Simulation summary

When GeH4 adsorbed on Si(100)-(2×1), with one Cl on each dimer atom (coverage 0.85 per nm², intact) is calculated with r²SCAN+rVV10, the shortest nonbonded distance from adsorbate Ge to surface Cl is 3.69 Å and the largest change in Ge-H bond length on adsorption is 0.002 Å.